DFT results

Ca2Rh3Cd (R-3m) by r2SCAN+D3(BJ) → formation energy from the elements -0.4 eV/atom
LiH2PO3S (No. 8) by PBEsol → formation energy from the elements -1.5 eV/atom
SrBa2PbTeSe3 (No. 6) by PET-OMAD-S (machine-learned potential) → formation energy from the elements -1.6 eV/atom
Ni6BiSb (No. 65) by vdW-DF2 (remark: doubtful: it relaxed to a cell whose proportions differ from the given one's by over 8%) → formation energy from the elements 0.2 eV/atom
Cd2ZnSe3 (Cmc21) by vdW-DF2 (remark: doubtful: it includes the strain energy of another functional's geometry) → formation energy from the elements -0.6 eV/atom
Ti4InC2As (No. 187) by r2SCAN+D3(BJ)-ATM → formation energy from the elements -0.9 eV/atom
Ta5Rh (C2/m) by PET-OMat-S (machine-learned potential) → formation energy from the elements -0.2 eV/atom
TaNbAsP (No. 44) by rSCAN → formation energy from the elements -0.9 eV/atom
Sc2LaAl9 (No. 166) by PET-OMat-S (machine-learned potential) → formation energy from the elements -0.4 eV/atom
Ag2HgSnS2Se2 (No. 42) by HSE06 → formation energy from the elements -0.3 eV/atom
In2Ga5Sb4As3 (No. 8) by HSE06 → formation energy from the elements -0.3 eV/atom
Y5RuAl4 (No. 123) by r2SCAN+D3(BJ) → formation energy from the elements -0.5 eV/atom